DFT results

In2MgNa2S5 (space group No. 160), gap: HSE06, wavelength: 589, thickness: 500
functional: r2SCAN+rVV10
computed Kane energy at the minimum direct band gap: 0.00 eV

pyrite-type magnesium ditelluride, gap: HSE06, wavelength: 500, thickness: 500
functional: r2SCAN
computed Kane energy at the minimum direct band gap: 0.00 eV

C2CaN2Pt (space group No. 12), gap: HSE06, wavelength: 589, thickness: 500
functional: r2SCAN
computed Kane energy at the minimum direct band gap: 1.08 eV

O23S6Sc4 (space group No. 1), gap: HSE06, wavelength: 589, thickness: 500
functional: r2SCAN
computed Kane energy at the minimum direct band gap: 0.02 eV

AsCl4N3S20 (space group No. 1), gap: HSE06, wavelength: 589, thickness: 500
functional: r2SCAN+D4
computed Kane energy at the minimum direct band gap: 0.01 eV

O7STeTh (space group No. 14), gap: HSE06, wavelength: 589, thickness: 500
functional: r2SCAN
computed Kane energy at the minimum direct band gap: 0.57 eV

PbHfO3 (space group R3c), gap: HSE06, wavelength: 589, thickness: 500
functional: r2SCAN
computed Kane energy at the minimum direct band gap: 3.42 eV

NaO2Rh (space group No. 227), gap: G0W0, wavelength: 589, thickness: 500
functional: r2SCAN
computed Kane energy at the minimum direct band gap: 0.00 eV